harmonic transition-state theory on optB88-vdW//rev-vdW-DF2 predicts that TaNBr2(ads) → TaNBr(ads) + Br(ads) on ε-TaN(10-11) (N termination) (remark: the same calculation in rev-vdW-DF2 missed its lab check on barriers) has a log10 k_fwd (s⁻¹) at 200 °C of 8.3, a log10 k_fwd (s⁻¹) at 300 °C of 9.0, a log10 k_fwd (s⁻¹) at 400 °C of 9.5 and a log10 of the backward rate constant in site⁻¹ s⁻¹ at 300 °C and unit coverages of 8.1.